Calculated properties

WC run on cubic AuCa2Pd [Fm-3m], -0.5% biaxial strain in the (110) plane finished: density of states within about 0.2 eV of the Fermi level = 0.466 states/eV per atom, mean Fermi velocity = 6.853 10⁵ m/s
OFR2 run on hexagonal Al3RuSc3Sn2 [P-62m] finished: density of states within about 0.2 eV of the Fermi level = 0.288 states/eV per atom
HSE06 run on tetragonal AlPt2SrTi [I-4m2] finished: density of states within about 0.2 eV of the Fermi level = 0.725 states/eV per atom
HSE03 run on tetragonal NiSc3Zn2 [P4/mmm] finished: density of states within about 0.2 eV of the Fermi level = 0.504 states/eV per atom
HSE06 run on rhombohedral MoN3W2 [R32] finished: density of states within about 0.2 eV of the Fermi level = 0.425 states/eV per atom, shear modulus (Hill average) = 193.1 GPa, Young's modulus (Hill average) = 501.4 GPa, elastic constant C11 = 707.5 GPa, elastic constant C12 = 203.7 GPa, elastic constant C13 = 284.3 GPa
LDA run on tetragonal At3Tl2 [I4_1/amd] (remark: doubtful: the k-mesh, or the interpolation on it, may be too coarse) finished: density of states within about 0.2 eV of the Fermi level = 0.136 states/eV per atom
LDA run on orthorhombic AlTi2 [Immm] finished: density of states within about 0.2 eV of the Fermi level = 0.807 states/eV per atom, mean Fermi velocity = 2.495 10⁵ m/s
r²SCAN+rVV10 run on monoclinic CuNbRuTa [P2/m] finished: density of states within about 0.2 eV of the Fermi level = 0.685 states/eV per atom, mean Fermi velocity = 4.925 10⁵ m/s
MS0 run on orthorhombic Al4AsN3 [Pmm2] finished: density of states within about 0.2 eV of the Fermi level = 0.098 states/eV per atom
MS-B86bl run on tetragonal CoCu2Ni [I-4m2] finished: density of states within about 0.2 eV of the Fermi level = 1.210 states/eV per atom, mean Fermi velocity = 2.286 10⁵ m/s, spin polarisation near the Fermi level = -74.60 %, largest spin moment on one atom = 1.884 μB
OFR2 run on TaRhRuCu [F-43m] finished: density of states within about 0.2 eV of the Fermi level = 1.093 states/eV per atom, mean Fermi velocity = 2.677 10⁵ m/s
AM05 run on rhombohedral C4TaTi2W [R3m] finished: density of states within about 0.2 eV of the Fermi level = 0.349 states/eV per atom
mBEEF run on tetragonal CrV3 [P4/mmm] finished: density of states within about 0.2 eV of the Fermi level = 1.419 states/eV per atom, mean Fermi velocity = 3.711 10⁵ m/s
SCAN+rVV10 run on hexagonal ordered ScSb0.5P0.5 [P6_3/mmc] finished: density of states within about 0.2 eV of the Fermi level = 0.293 states/eV per atom
rev-vdW-DF2 run on monoclinic BGaP4Y2 [Pm] finished: density of states within about 0.2 eV of the Fermi level = 0.193 states/eV per atom
PBEsol run on CoCu8 [I4/mmm], on the lattice of CoNi8 finished: density of states within about 0.2 eV of the Fermi level = 0.644 states/eV per atom, spin polarisation near the Fermi level = -48.44 %, largest spin moment on one atom = 0.879 μB